We ran DFT-r2SCAN on triclinic Bi2Cu5B4O14 [P-1, No. 2] and found that its hole effective mass at 34° from the normal to the ac plane is 2.5 m₀, its mh* (35° from a*) is 12 m₀ and its hole effective mass mh* at 46° from [010] is 21 m₀.

We ran DFT-r2SCAN on Ti4Ru3Cu [Pmmm] and found that its plasma energy is 3.85 eV, its square root of the mean-square Fermi velocity is 3.60 ×10⁵ m/s, its resistivity–mean free path product (ρλ) is 13.3 ×10⁻¹⁶ Ω m², its lowest Drude plasma frequency is 3.19 eV, its maximum Drude plasma frequency is 4.26 eV and its electrical resistivity times electron mean free path (ρ·λ) for transport along the best axis is 11.5 ×10⁻¹⁶ Ω m².

When tetragonal BaCa3S4 [P4/mmm, No. 123] is calculated with r2SCAN+rVV10, the distance to the convex hull is 92 meV/atom, the cohesive energy Ec is 5.03 eV/atom and the crystal density is 3.12 g/cc.

When RuW2Se4 [P-1] is calculated with DFT-r2SCAN, the distance to the convex hull is 0.0 meV/atom, the cohesive energy Ec is 5.17 eV/atom, the crystal density is 8.56 g/cc and the formation energy with SOC is -0.528 eV/atom.

When rhombohedral Ca2Ni16Zn [R3m, No. 160] is calculated with DFT-r2SCAN, the formation energy from the elements is -0.07 eV/atom.

We ran r2SCAN+rVV10 on PtBi2Se [R-3m] and found that its number of electrons in occupied 5d states per Pt atom is 9.1, its band center ε_5d − EF of occupied Pt states is -3.35 eV, its number of electrons in occupied 6s states per Bi atom is 1.9, its band center ε_6s − EF of occupied Bi states is -10.90 eV, its number of electrons in occupied 6p states per Bi atom is 2.8 and its band center ε_6p − EF of occupied Bi states is -3.64 eV.

When BaYCuSe3 [P21/m] is calculated with r2SCAN+rVV10, the first-neighbor distance r(Cu–Se) is 2.48 angstrom, the first-neighbor distance r(Y–Se) is 2.80 angstrom and the first-neighbor distance r(Ba–Se) is 3.25 angstrom.

We ran r2SCAN shifted to the HSE06 gap on triclinic Ag4SF [P-1, No. 2] and found that its static refractive index n(0) is 3.26, its electronic contribution to the dielectric constant is 10.6, its 589 nm refractive index is 3.45, its static electronic birefringence is 0.410, its refractive-index anisotropy at 589 nm is 1.990 and its direct-transition absorption onset at α = 1 × 10⁴ cm⁻¹ is 1.14 eV.